gaseous SnBr2I, name: dibromoiodotin | G0W0@ωB97X-D3(BJ)//ωB97X-D3(BJ) (remark: not checked against measurements) | binding energy of occupied level 13 (counted from the highest, with levels of like energy grouped) 16.2 eV | binding energy of occupied level 14 (counted from the highest, with levels of like energy grouped) 21.5 eV | binding energy of occupied level 15 (counted from the highest, with levels of like energy grouped) 24.0 eV | binding energy of occupied level 16 (counted from the highest, with levels of like energy grouped) 24.4 eV
gaseous Mo(CO)5(PH3), name: pentacarbonyl(phosphine)molybdenum | G0W0@ωB97X-D3(BJ)//ωB97X-D3(BJ) (remark: not checked against measurements) | binding energy of occupied level 13 (counted from the highest, with levels of like energy grouped) 34.4 eV
gaseous WOCl4(SMe2), name: tetrachloro(dimethyl sulfide)oxotungsten | G0W0@ωB97X-D3(BJ)//ωB97X-D3(BJ) (remark: not checked against measurements) | binding energy of occupied level 13 (counted from the highest, with levels of like energy grouped) 14.7 eV | binding energy of occupied level 14 (counted from the highest, with levels of like energy grouped) 14.9 eV | binding energy of occupied level 15 (counted from the highest, with levels of like energy grouped) 14.9 eV | binding energy of occupied level 16 (counted from the highest, with levels of like energy grouped) 15.0 eV | binding energy of occupied level 17 (counted from the highest, with levels of like energy grouped) 15.3 eV | binding energy of occupied level 18 (counted from the highest, with levels of like energy grouped) 16.2 eV
gaseous MoF(NH2), name: amidofluoromolybdenum | G0W0@ωB97X-D3(BJ)//ωB97X-D3(BJ) (remark: not checked against measurements) | binding energy of occupied level 13 (counted from the highest, with levels of like energy grouped) 26.2 eV | binding energy of occupied level 14 (counted from the highest, with levels of like energy grouped) 34.3 eV
gaseous ZrCl4(py), name: tetrachloro(pyridine)zirconium | G0W0@ωB97X-D3(BJ)//ωB97X-D3(BJ) (remark: not checked against measurements) | binding energy of occupied level 13 (counted from the highest, with levels of like energy grouped) 15.0 eV | binding energy of occupied level 14 (counted from the highest, with levels of like energy grouped) 15.4 eV | binding energy of occupied level 15 (counted from the highest, with levels of like energy grouped) 15.9 eV | binding energy of occupied level 16 (counted from the highest, with levels of like energy grouped) 17.2 eV | binding energy of occupied level 17 (counted from the highest, with levels of like energy grouped) 17.3 eV | binding energy of occupied level 18 (counted from the highest, with levels of like energy grouped) 18.8 eV
gaseous ReBr4, name: rhenium tetrabromide | G0W0@ωB97X-D3(BJ)//ωB97X-D3(BJ) (remark: not checked against measurements) | binding energy of occupied level 13 (counted from the highest, with levels of like energy grouped) 13.0 eV | binding energy of occupied level 14 (counted from the highest, with levels of like energy grouped) 13.3 eV | binding energy of occupied level 15 (counted from the highest, with levels of like energy grouped) 13.4 eV | binding energy of occupied level 16 (counted from the highest, with levels of like energy grouped) 13.8 eV | binding energy of occupied level 17 (counted from the highest, with levels of like energy grouped) 14.2 eV | binding energy of occupied level 18 (counted from the highest, with levels of like energy grouped) 24.3 eV
gaseous Mo(PF3), name: (trifluorophosphine)molybdenum | G0W0@ωB97X-D3(BJ)//ωB97X-D3(BJ) (remark: not checked against measurements; a ground state's spin is unsure) | binding energy of occupied level 13 (counted from the highest, with levels of like energy grouped) 18.3 eV | binding energy of occupied level 14 (counted from the highest, with levels of like energy grouped) 21.5 eV | binding energy of occupied level 15 (counted from the highest, with levels of like energy grouped) 37.2 eV | binding energy of occupied level 16 (counted from the highest, with levels of like energy grouped) 38.6 eV
gaseous MoOCl, name: chlorooxomolybdenum | G0W0@ωB97X-D3(BJ)//ωB97X-D3(BJ) (remark: not checked against measurements) | binding energy of occupied level 13 (counted from the highest, with levels of like energy grouped) 28.4 eV
gaseous NbF4(NCO), name: tetrafluoro(isocyanato)niobium | G0W0@ωB97X-D3(BJ)//ωB97X-D3(BJ) (remark: not checked against measurements) | binding energy of occupied level 13 (counted from the highest, with levels of like energy grouped) 19.1 eV | binding energy of occupied level 14 (counted from the highest, with levels of like energy grouped) 29.8 eV | binding energy of occupied level 15 (counted from the highest, with levels of like energy grouped) 35.3 eV | binding energy of occupied level 16 (counted from the highest, with levels of like energy grouped) 35.6 eV | binding energy of occupied level 17 (counted from the highest, with levels of like energy grouped) 36.7 eV
gaseous Ru(CO)4(PH3), name: tetracarbonyl(phosphine)ruthenium | G0W0@ωB97X-D3(BJ)//ωB97X-D3(BJ) (remark: not checked against measurements) | binding energy of occupied level 13 (counted from the highest, with levels of like energy grouped) 16.6 eV | binding energy of occupied level 14 (counted from the highest, with levels of like energy grouped) 18.5 eV | binding energy of occupied level 15 (counted from the highest, with levels of like energy grouped) 19.0 eV | binding energy of occupied level 16 (counted from the highest, with levels of like energy grouped) 19.3 eV | binding energy of occupied level 17 (counted from the highest, with levels of like energy grouped) 21.8 eV | binding energy of occupied level 18 (counted from the highest, with levels of like energy grouped) 34.2 eV
gaseous Mo(cod)(CO), name: carbonyl(1,5-cyclooctadiene)molybdenum | G0W0@ωB97X-D3(BJ)//ωB97X-D3(BJ) (remark: not checked against measurements) | binding energy of occupied level 13 (counted from the highest, with levels of like energy grouped) 14.6 eV | binding energy of occupied level 14 (counted from the highest, with levels of like energy grouped) 15.2 eV | binding energy of occupied level 15 (counted from the highest, with levels of like energy grouped) 15.5 eV | binding energy of occupied level 16 (counted from the highest, with levels of like energy grouped) 16.3 eV | binding energy of occupied level 17 (counted from the highest, with levels of like energy grouped) 17.1 eV | binding energy of occupied level 18 (counted from the highest, with levels of like energy grouped) 17.4 eV
gaseous PdCl2(tmeda), name: dichloro(tetramethylethylenediamine)palladium | G0W0@ωB97X-D3(BJ)//ωB97X-D3(BJ) (remark: not checked against measurements) | binding energy of occupied level 13 (counted from the highest, with levels of like energy grouped) 14.9 eV | binding energy of occupied level 14 (counted from the highest, with levels of like energy grouped) 15.2 eV | binding energy of occupied level 15 (counted from the highest, with levels of like energy grouped) 16.1 eV | binding energy of occupied level 16 (counted from the highest, with levels of like energy grouped) 16.7 eV | binding energy of occupied level 17 (counted from the highest, with levels of like energy grouped) 17.2 eV | binding energy of occupied level 18 (counted from the highest, with levels of like energy grouped) 17.9 eV
gaseous Rh(EtCp)(CO)2, name: dicarbonyl(ethylcyclopentadienyl)rhodium | G0W0@ωB97X-D3(BJ)//ωB97X-D3(BJ) (remark: not checked against measurements) | binding energy of occupied level 13 (counted from the highest, with levels of like energy grouped) 15.4 eV | binding energy of occupied level 14 (counted from the highest, with levels of like energy grouped) 15.4 eV | binding energy of occupied level 15 (counted from the highest, with levels of like energy grouped) 15.6 eV | binding energy of occupied level 16 (counted from the highest, with levels of like energy grouped) 15.8 eV | binding energy of occupied level 17 (counted from the highest, with levels of like energy grouped) 17.1 eV | binding energy of occupied level 18 (counted from the highest, with levels of like energy grouped) 18.0 eV
gaseous GeMe3(OSiMe3), name: trimethyl(trimethylsiloxy)germane | G0W0@ωB97X-D3(BJ)//ωB97X-D3(BJ) (remark: not checked against measurements) | binding energy of occupied level 13 (counted from the highest, with levels of like energy grouped) 22.0 eV | binding energy of occupied level 14 (counted from the highest, with levels of like energy grouped) 22.9 eV | binding energy of occupied level 15 (counted from the highest, with levels of like energy grouped) 29.2 eV
gaseous HfCl4(NH3), name: amminetetrachlorohafnium | G0W0@ωB97X-D3(BJ)//ωB97X-D3(BJ) (remark: not checked against measurements) | binding energy of occupied level 13 (counted from the highest, with levels of like energy grouped) 29.8 eV
gaseous SeOCl, name: chlorooxoselenium | G0W0@ωB97X-D3(BJ)//ωB97X-D3(BJ) (remark: not checked against measurements) | binding energy of occupied level 13 (counted from the highest, with levels of like energy grouped) 21.7 eV | binding energy of occupied level 14 (counted from the highest, with levels of like energy grouped) 26.2 eV | binding energy of occupied level 15 (counted from the highest, with levels of like energy grouped) 30.8 eV | binding energy of occupied level 16 (counted from the highest, with levels of like energy grouped) 31.6 eV